Calculated properties

Compound; Space group; Case; Theory; Remark; Defect formation energy [eV]
Bi2Te2Se; R-3m; neutral Bi vacancy, supercell size: 35 atoms, reference: pure elements; DFT (LDA); doubtful: it includes the strain energy of another functional's geometry; 2.85
Mo2S2SeTe; P3m1; neutral Mo vacancy (next to 3 S and 3 Se), supercell size: 24 atoms, reference: pure elements; SevenNet-l3i5+D3(BJ) (machine-learned potential); -; 4.20
Ti2ZrPb3O9; P4mm; neutral O vacancy (site 1 of 6), supercell size: 30 atoms, reference: pure elements; SevenNet-0 (machine-learned potential); -; 5.38
AlGaO3; Cm; neutral Ga on the Al site (6-fold site), supercell size: 30 atoms, reference: pure elements; DFT (LDA); doubtful: it includes the strain energy of another functional's geometry; 2.95